Simulation summary

ωB97M-V/SMD//B3LYP-D4 predicts that aqueous hydrolysis of the silicon–nitrogen bond by H2O in silicon nitride modeled as the Si(NH2)3-NHSiF3 cluster (associative route in pure H₂O, 3 explicit waters in addition to the reactants) (remark: this method missed its lab check) has a ΔE_elec of the product complex vs. separated reactants of -97.1 kJ mol⁻¹.

transition-state theory on rev-vdW-DF2//r²SCAN+rVV10 (no better than guessing on published processes) predicts that the initial uptake of MoO2Cl2 after the inhibitor pyridine (100 Pa; a full layer wherever it stays) on Mo(110) (bare) vs. AlN(0001) (top Al atoms: 75% NH2, 25% NH3) (10 Pa precursor partial pressure) (remark: this method missed its lab check on sticking probabilities; first steps on ideal surfaces, not a film's selectivity; the limits are for a further step that takes 1 s or no time; this approach missed its lab check on selectivity; uptake on AlN is rough; uptake on Mo(110) is rough) has a lower bound on the base-10 logarithm of the uptake rate on Mo(110) relative to AlN at 250 °C of 1.6, a lower bound on the base-10 logarithm of the uptake rate on Mo(110) relative to AlN at 400 °C of 1.4, a lower bound on the base-10 logarithm of the uptake rate on Mo(110) relative to AlN at 550 °C of 1.4, a log10(uptake rate on Mo(110) / uptake rate on AlN) at 250 °C, upper limit of 4.7, a log10(uptake rate on Mo(110) / uptake rate on AlN) at 400 °C, upper limit of 3.9 and a log10(uptake rate on Mo(110) / uptake rate on AlN) at 550 °C, upper limit of 3.4.

HSE06 on r²SCAN+rVV10 geometries predicts that monoclinic P21/c Hf0.5Zr0.5O2 doped with 6.25% Ge on the cation sites (on a (111) polar-phase template at -2% epitaxial strain, in its own energetically favored orientation, one Hf15Zr15Ge2O64 quasirandom configuration) (remark: not checked against measurements; the monoclinic phase is strongly distorted) has a HOMO energy relative to the polar Pca2_1 film, anion-aligned of -0.13 eV and a ΔE_CBM vs polar Pca21 film (anion alignment) of 0.03 eV.

HSE06 predicts that W on In's site with added H near the interface of amorphous Al2O3 on bixbyite In2O3(001) (6.6 Å into the bixbyite In2O3 from interface 1) (remark: one site in one model; the passivant doesn't stay bonded at the defect; this method missed its lab check) has a Fermi contact coupling of 183W at the atom carrying the most spin, charge state +2 of -113.4 MHz.

r²SCAN with semicore states gives an O atom (bonded to 2 In and 2 Zn at 2.02 to 2.22 Å) in amorphous In-Ga-Zn oxide (In:Ga:Zn = 2:1:3) (defect-free, quenched sample 1) (remark: such values missed their lab check; a learned potential made the glass) a C_Q(¹⁷O) of 3.03 MHz.

r²SCAN predicts that an O atom (bonded to 2 In and 1 Ga; 3.42 Å from the defect) at an O vacancy (charge 0; the missing O was bonded to 1 In and 2 Ga; nearest metals Ga at 1.5 Å, Ga at 1.7 Å, In at 2.4 Å, In at 3.2 Å and Ga at 3.6 Å) in a-InGaZnO4 (cooling rate 3 K/ps) (remark: such values missed their lab check; a learned potential made the glass) has a C_Q(¹⁷O) of -3.83 MHz and a η (EFG) of 0.86.

PBE0-D3(BJ) gives the gas-phase reaction AsMe2(SMe) → AsMe2 + SMe an As-S bond length to the leaving ligand in the reactant of 2.239 Å, a total bond order to the leaving ligand (Wiberg-Mayer analysis) of 0.96, a k_rel (relaxed force constant) of the bond undergoing dissociation of 202 N/m, a total Bader charge of the departing ligand in the reactant complex of -0.34 e and a bond snapping energy (electronic, unrelaxed fragments) of 267 kJ mol⁻¹.

RPBE on r²SCAN geometries gives Al substituting for Ti in amorphous TiB2 (site-averaged) (remark: not checked against measurements; a learned potential made the glass; other atoms move most in some hops; some hops end in hardly any well; sites were chosen for an easy hop of the host's atom) a ΔE‡ for the hop into a neighboring Ti vacancy of 0.81 eV and a vacancy-assisted diffusion activation energy measured from the Ti self-diffusion value (difference of migration barriers, less the binding to the vacancy) of -0.97 eV.